DFT results

We ran r²SCAN on a Ge dangling bond, two Ge and one Si backbonds, near the SiO2/Si0.25Ge0.75(001) interface with relaxed Si0.25Ge0.75 (z = 0.5 Å into Si0.25Ge0.75, with z = 0 at interface 2) (remark: one site in one model; the same calculation in HSE06 failed its lab check on Si and SiC) and found that its effective correlation energy U (negative for negative-U behavior), charge state 0 is 0.52 eV.

When Ti(N(CH3)2)2Cl2* + AlH(CH3)2* → Ti(N(CH3)2)2Cl* + AlH(CH3)2Cl* on the Al-terminated γ-TiAl(110) surface is calculated with harmonic transition-state theory on optB88-vdW//rev-vdW-DF2 (remark: the same calculation in rev-vdW-DF2 missed its lab check on barriers; a bond is so stretched that an adsorbate may be little more than its pieces; the saddle is only one stage's, and another may be higher; DFT didn't follow the whole path), the 300 °C reverse rate constant per site at unit coverages, log10(k/s⁻¹) is 7.5.

We ran r²SCAN on an O atom (neighbours Ga at 1.78 Å (which has 4 O), Ga at 1.82 Å (3 O); 3.84 Å from the defect) at an O vacancy holding one H (charge -1; as H on metal; the missing O was bonded to 2 Ga and 2 Zn; nearest metals Zn at 1.9 Å, Ga at 2.1 Å, Ga at 2.1 Å, Zn at 2.2 Å and Zn at 3.2 Å) in a-GaZnO (Ga:Zn = 1:1) (remark: not checked against measurements; a learned potential made the glass; metals trap two of the electrons, and in HSE06 such forms are almost never as stable as charge +1; without the cell's charged background, about 0.2 eV higher per unit of positive charge; with the core hole its sign may differ) and found that its O 1s XPS binding energy shift (initial-state approximation) referenced to the mean of all O sites in the defect-free film is -1.18 eV and its initial-state O 1s core-level binding energy shift relative to the same atom in the defect-free structure is -1.56 eV.

When an O atom (bonded to 2 In, 1 Ga and 1 Zn at 1.96 to 2.18 Å) in a-InGaZnO4 (quenched sample no. 7, free of defects) is calculated with HSE06 on r2SCAN geometries (remark: such values missed their lab check; a learned potential made the glass), the C_Q (e²qQ/h) of ¹⁷O is -2.43 MHz.

We ran ωB97M-V//ωB97X-D3(BJ) on the reaction CaCl2⁺(g) → CaCl(g) + Cl⁺(g) (remark: not checked against measurements) and found that its reaction energy for dissociation at 0 K is 8.29 eV.

We ran r2SCAN+rVV10 with HSE06 band edges on a vanadium dopant on a W site in 2H-tungsten disulphide (P6_3/mmc) (remark: a further charge may be stable; this method missed its lab check) and found that its upper limit of the stable charge-state range is 0.00 e and its lower limit of the stable charge states is -1 e.

We ran r2SCAN with HSE06 band edges on Mn on Zr's site in monoclinic ZrO2 (P21/c) (remark: less sure for a partly filled d or f shell; the host's gap may be too narrow; this method missed its lab check) and found that its (0/−1) acceptor level above the valence band is 2.43 eV, its (0/−1) acceptor level below the conduction band is 2.78 eV, its (−1/−2) double acceptor level above the valence band is 3.02 eV and its (−1/−2) double acceptor level below the conduction band is 2.18 eV.

When tetrakis(dimethylamido)hafnium adsorbed on a full inhibitor layer of trimethoxy(propyl)silane (bound by Si(nPr)(OMe)3 → SiC6H15O3* + ½ H2; 1.9 per nm²) on bare Ru(0001) (1.57 nm² cell) is calculated with rev-vdW-DF2//r2SCAN+rVV10 (remark: not checked against measurements), the molecular adsorption energy (negative if bound) is -0.64 eV.

When an Al vacancy (VAl) in intermetallic OsAl (Pm-3m) is calculated with r2SCAN + dilute-defect thermodynamics (remark: not checked against measurements), the effective defect formation energy in the stoichiometric compound at low temperature is 3.53 eV.

When lutetium-doped wurtzite GaN (50% of cation sites) (unstressed, one Ga24Lu24N48 SQS, uniform polarity inversion across the flat-layer hexagonal state) is calculated with r2SCAN+rVV10, the mean displacement of the anion sublattice relative to the cation sublattice is 1.042 Å and the path-averaged Z* per anion is -3.10 e.

When F atom elimination from BF2I upon gas-phase electron capture to leave the BFI⁻ anion is calculated with CCSD(T)//ωB97X-D3(BJ) (remark: not checked against measurements), the 0 K thermochemical threshold energy is 5.03 eV.

When cubic zinc-blende GaN with 25% of the cations substituted by Zn and 25% by Zr (zero external stress, random alloy modelled by one Ga24Zn12Zr12N48 SQS) is calculated with r2SCAN+rVV10 (remark: the same calculation in HSE06 missed its lab check), the computed band gap (counting any defect levels) is 1.66 eV.

We ran RPBE//rev-vdW-DF2 on BH2OC(CH3)(CHC(CH3)(O))/Mo(111) (remark: the same calculation in rev-vdW-DF2 missed its lab check) and found that its surface binding energy of the adsorbate, E_b (negative if bound) is -1.13 eV and its E_f (vs. BH3(g), H2O(g), CH4(g), H2(g)) is 3.51 eV.

We ran optB88-vdW on rev-vdW-DF2 geometries on an ordered monolayer of the thiol C4H10S (R-SH → RS* + H*, R = butyl, H* on a surface anion) on bare rutile TiO2(110) (3.49 molecules per nm², 2 per cell) (remark: not checked against measurements; sensitive to the slab's thickness; protons moved, so the layer isn't quite the equation's product) and found that its ΔE_rxn per molecule (vs uncoated surface + gas, negative if favourable) is -1.36 eV.

We ran CCSD(T)//ωB97X-D3(BJ) on the gas-phase dissociation i-C4H10 → tBu + H (parent molecule: isobutane) (remark: not checked against measurements) and found that its bond strength (BDE, 0 K) is 4.10 eV.

We ran optB86b-vdW on a vdW heterojunction of 1L SnS2 on 1L GaS with antiparallel AbbA-BaC stacking order (atomic planes listed from the bottom, A/B/C for anions, layers strained to share one in-plane unit cell) (remark: not checked against measurements; sensitive to the choice of valence shells) and found that its vdW gap d_vdW (atomic plane to atomic plane) is 3.078 Å.

We ran rev-vdW-DF2//r2SCAN+rVV10 on acetone adsorbed on amorphous SiO2 with 4.1 Si-CH3 per nm² (coverage 0.69 per nm², reacted: C4H9O (with CH3 from the surface, on Si)) (remark: not checked against measurements; one small patch, and a learned potential made the glass; other products may be lower) and found that its adsorption energy of the reacted state relative to the gas-phase molecule (negative if exothermic) is -1.50 eV.

We ran ωB97M-V//ωB97X-D3(BJ) on the gas-phase dissociative ionization e⁻ + Te(tBu)2 → Te(tBu)⁺ + tBu + 2 e⁻ (remark: not checked against measurements) and found that its 0 K thermochemical threshold energy is 9.87 eV.

When P randomly substituted for Si in titanium disilicide (Fddd) (4% of Si sites, equivalent to 2.9 per 100 total lattice sites) is calculated with GGA-PBEsol, the DOS at E_F is 0.36 states/(eV atom).

When the elementary step SiHI* + * → SiI* + H* on NiSi2(111) with Si termination is calculated with harmonic transition-state theory on RPBE//rev-vdW-DF2, the log10 of the forward rate coefficient in s⁻¹ at 200 °C is 11.2, the log10 of the forward rate coefficient in s⁻¹ at 300 °C is 11.5, the log10 of the forward rate coefficient in s⁻¹ at 400 °C is 11.7 and the 300 °C reverse rate constant per site at unit coverages, log10(k/s⁻¹) is 9.7.

When the reaction O-H* + Hf(MeCp)2Me(OMe) → O-Hf(MeCp)2Me* + MeOH (Hf(MeCp)2Me(OMe) = methoxo(methyl)bis(methylcyclopentadienyl)hafnium) at a full inhibitor layer of aniline (bound by aniline + OH* → C6H6N* + H2O; 4.2 per nm²), less one molecule per cell, on amorphous HfO2 with 6.7 OH per nm² (1.19 nm² cell) is calculated with ωB97M-V//r2SCAN+rVV10 (remark: not checked against measurements; a surface atom is drawn up, over an unknown barrier; an unconfirmed saddle; one patch of a glass that a learned potential made), the energy of the transition state with respect to the separated reactants is 1.00 eV, the activation barrier from the adsorbed state is 2.11 eV and the TS energy on the inhibited surface relative to that on the uninhibited surface, each at its best site is 1.74 eV.

We ran LAK on r2SCAN geometries on an O atom (bonded to 4 In; 2.73 Å from the defect) at interstitial H (charge +1; as a hydroxyl; nearest metals Zn at 2.3 Å, In at 2.6 Å, In at 2.6 Å, Zn at 2.6 Å and In at 2.9 Å) in a-InZnO (In:Zn = 2:1) (remark: such values missed their lab check; a learned potential made the glass) and found that its C_Q (e²qQ/h) of ¹⁷O is 1.73 MHz.

We ran rev-vdW-DF2//r2SCAN+rVV10 on the reaction O-H* + SiH4 → O-SiH3* + H2 on a-Al2O3 (7.2 OH/nm²) (cell footprint 1.11 nm²) (remark: not checked against measurements; one patch of a glass that a learned potential made; other bonds change too; the slab has a lower form) and found that its adsorbed-product state energy with respect to the isolated reactants is -0.64 eV, its reaction energy to the fully separated products, referenced to the separated reactants is -0.54 eV and its E_des of the gaseous product is 0.10 eV.

We ran HSE06 + a hydrogenic model with r2SCAN's band mass on an Y dopant on a Sr site (YSr) in cubic STO (Pm-3m) (remark: the host's gap is unsure; this method missed its lab check) and found that its (+1/0) donor level above the valence band is 3.33 eV and its (+1/0) donor level below the conduction band is 0.00 eV.

We ran GGA-PBEsol on the 4-formula-unit perovskite SrTiO3 cell containing 1 N and 1 F in place of O atoms (lowest-energy config. found, stress = 0, SG P1, pseudocubic a ≤ b ≤ c) (remark: the same calculation in PBEsol on the r2SCAN+rVV10 structure missed its lab check; functionals give different space groups) and found that its a-axis high-frequency permittivity ε_∞ is 6.03, its high-frequency dielectric constant along b is 6.06 and its ε_∞ (E ∥ c) is 6.03.

We ran ωB97M-V//ωB97X-D3(BJ) on the gas-phase dissociation AlMe2(iBu) → AlMe2 + iBu (remark: not checked against measurements) and found that its bond strength (BDE, 0 K) is 3.46 eV.

We ran ωB97X-D3(BJ) on gaseous FeH(CO)3 (name: tricarbonylhydridoiron) and found that its d(Fe–H) is 1.552 Å, its Fe–C distance (center to ligand) is 1.823 Å, its smallest C–Fe–C bond angle is 100 °, its largest C–Fe–C bond angle is 160 °, its smallest C–Fe–H valence angle is 80 ° and its widest angle at iron between Fe–C and Fe–H bonds is 180 °.

We ran RPA@PBEsol//r2SCAN+rVV10 on MeOH adsorbed on β-Si3N4(0001) with 6.0 NH2 and 6.0 NH per nm² (coverage 0.67 per nm², intact) (remark: not checked against measurements) and found that its adsorption energy, negative when adsorption is favourable is -0.40 eV.

When the gas-phase dissociative ionization e⁻ + CuF(vtms) → CuF + SiMe3(vinyl)⁺ + 2 e⁻ (vtms: vinyltrimethylsilane) is calculated with r2SCAN-D4//ωB97X-D3(BJ) (remark: not checked against measurements), the 0 K thermochemical threshold energy is 11.21 eV.

When interstitial N (N_i) in c-silicon (lowest-energy structure taken separately for each charge) is calculated with HSE, the ΔE_f (q = +1, E_F = E_VBM) at a hydrostatic volume change ΔV/V_0 = -1.5% is 56 meV, the ΔE_f (q = +1, E_F = E_VBM) at a hydrostatic volume change ΔV/V_0 = +1.5% is -55 meV, the E_f(ε) − E_f(0) for charge state q = +1 with E_F at the VBM, biaxial strain ε = -2% in the (001) plane, most favorable orientation is -171 meV, the E_f(ε) − E_f(0) for charge state q = +1 with E_F at the VBM, biaxial strain ε = +2% in the (001) plane, most favorable orientation is -111 meV, the change in defect formation energy at -1% strain under uniaxial stress along [110] for charge state +1, most favorable orientation, Fermi level at the VBM is -65 meV and the change in defect formation energy at +1% strain under uniaxial stress along [110] for charge state +1, most favorable orientation, Fermi level at the VBM is -26 meV.

We ran r²SCAN on P substituting for Ni at the (110) twin boundary in MnP-type NiSi (1.47 solute atoms per nm²) and found that its d_min(P-Si) is 2.27 Å, its d_min(P-Ni) is 2.28 Å, its Bader-analysis charge state of the phosphorus solute (negative = electrons gained) is -1.38 e and its Δδ_n (normal expansion, relative to clean GB) is 0.09 Å.

When the reaction [C4H7O]* + Hf(NMe2)4 → NMe2* + [C4H7O]Hf(NMe2)3* (Hf(NMe2)4 = tetrakis(dimethylamido)hafnium) at a full inhibitor layer of butanal (bound by butanal → C4H7O* + ½ H2; 4.0 per nm²), less one molecule per cell, on pristine W(110) (10 Pa gas pressure, 1.48 nm² cell) is calculated with transition-state theory on r2SCAN+rVV10 (remark: not checked against measurements; the product can fall back, so it assumes a further step that takes 1 s; with estimated vibrations), the base-10 logarithm of the per-site net rate in s⁻¹ at 150 °C, assuming no competing reactions is -9.0, the base-10 logarithm of the per-site net rate in s⁻¹ at 250 °C, assuming no competing reactions is -10.9 and the base-10 logarithm of the per-site net rate in s⁻¹ at 350 °C, assuming no competing reactions is -12.3.